WPt in P-1; DFT (r2SCAN); V/N: 15.4 Å³ per atom